Simulation summary

## zero-bias MIM junction of FE Hf0.5Zr0.5O2(001) (Pca2_1) with W(110) on both sides, 8 cation planes thick, ordered alloy, bcc W strained to fit the film, abrupt single-domain model, polarization counted from cubic fluorite, with 1/2 O removed for each outermost cation at its top interface, polarized toward the top interface
LDA on r2SCAN+rVV10 geometries results
remark: not checked against measurements
E⊥ in the film (normal to the film plane, negative if opposing P): -1.7 MV/cm

## zero-bias MIM junction of FE ZrO2(001) (Pca2_1) with Mo(110) on both sides, 10 cation planes thick, bcc Mo strained to fit the film, abrupt single-domain model, polarization counted from cubic fluorite
LDA on r2SCAN+rVV10 geometries results
remark: not checked against measurements
E⊥ in the film (normal to the film plane, negative if opposing P): -0.1 MV/cm